Calculated properties

VASP (PBEsol), unrelaxed run on Al3Sc with 3% Hf for Sc finished: antiphase boundary energy on the glide plane = 713 mJ/m², antiphase boundary energy on the cross-slip plane = 556 mJ/m², change of the lattice constant by the solute = -0.0880 %